Crystal & Space group & Case & Method & Remark & Result \\
\hline
aqueous In(OH)$_{2}$(H$_{2}$O)-PH$_{2}$ + HF reaction (In–P cleavage, InP cluster model) & - & no further explicit waters, etchant at 1 mol/L, a path on which the metal first binds the new group & ωB97M-V/SMD//B3LYP-D4 & this method missed its lab check; the metal has fewer neighbors than in many solids, so may react far more easily than its film; the metal may hold too few waters; ωB97M-V's barriers on metals are below measured ones & log10 of the Eyring rate per bond in s⁻¹ (25 °C, 1 mol/L of etchant) -6.5 \\
Ge(110):H, one H on each top Ge atom, after substituting Cl for 8.8 H per nm² & - & 1.36 nm² cell & rev-vdW-DF2//r²SCAN+rVV10 & r2SCAN+rVV10 missed its lab check on level shifts & shift of the vacuum level from the unmodified surface (against the potential deep in the slab) 1.74 eV \\
rhombohedral Bi$_{2}$Te$_{3}$ & No. 166 & Sr atom occupying a Bi lattice site (Sr$_{Bi}$) & DD-RSH-CAM & this method missed its lab check & highest stable charge 0.00 e; lowest stable charge -1 e \\
Hf(cyclo[CCHCHCHCH])Cp adsorbed on Hf/N-terminated HfN(100) & - & - & RPBE//rev-vdW-DF2 & the same calculation in rev-vdW-DF2 missed its lab check & formation energy (against Hf(s), CH4(g) and H2(g)) 11.73 eV \\